{"formula": "cubic CsPbF3", "sg": "Pm-3m", "xc": "DFT (r2SCAN)", "bulk modulus [GPa]": 46}
{"formula": "La3AlVSe7", "sg": "P63", "xc": "r2SCAN+rVV10 shifted to the HSE06 gap", "computed onset above band gap [eV]": 0.32, "onset of direct absorption at 10 per μm [eV]": 3.44, "direct absorption at 589 nm [per μm]": 0.00, "efficiency of an ideal solar cell 0.5 μm thick by direct absorption [%]": 7.2}
{"formula": "Rh5Zn", "sg": "P4/mmm", "xc": "DFT (r2SCAN)", "computed band gap [eV]": 0.00}
{"formula": "La2Ni7P4", "sg": "Pmn21", "xc": "DFT (r2SCAN)", "mean Bader charge (La) [e]": 1.54, "mean Bader charge (Ni) [e]": -0.01, "mean Bader charge (P) [e]": -0.76}